DFT results

DFT-r2SCAN run on chalcopyrite silver aluminum sulfide finished: average high-frequency dielectric constant = 5.263, polarization-averaged long-wavelength refractive index = 2.294, optical anisotropy Δn (ne − no) = -0.076 [measured: refractive index 2.3 (chalcopyrite)]
DFT-r2SCAN run on Cu5NiSn2 (space group I4/mmm, tetragonal) finished: density = 9.294 g/cm3, mean NN distance = 2.662 angstrom, a-axis lattice constant = 5.323 angstrom, c-axis length = 7.740 angstrom, average distance d_avg from Ni to the 12 nearest atoms = 2.687 angstrom, average distance d_avg from Cu to the 12 nearest atoms = 2.687 angstrom
DFT-HSE06 run on ordered Cd0.2Zn0.8O (space group I-4m2, tetragonal) finished: electron effective mass m* = 0.23 mₑ
optB86b-vdW run on Yb4Ag3PtSb4 (space group P-43m, cubic) (remark: doubtful: it includes the strain energy of another functional's geometry) finished: formation energy from the elements = -0.79 eV/atom
rSCAN run on ordered Mg0.5Zn0.5Te (space group P-4m2, tetragonal), -1.2% uniaxial strain along [001] finished: theoretical Eg = 2.04 eV
DFT-r2SCAN run on Na3Ag3Sb2 (space group R-3m, rhombohedral), +2% uniaxial strain along [0001] finished: ΔE vs. the undeformed cell = 1.237 meV/atom, axial stress under uniaxial loading (tensile positive) = 0.750 GPa
PBEsol+SOC run on NdIrSi3 (space group I4mm, tetragonal) finished: theoretical Eg = 0.00 eV
B3PW91 run on tristrontium aluminate (space group I4/mmm, tetragonal), +0.8% biaxial strain in the (001) plane finished: theoretical smallest valence-to-conduction band gap at the same k-point = 4.262 eV [measured: unstrained Sr3Al2O6 (Pa-3): band gap 6.3 eV]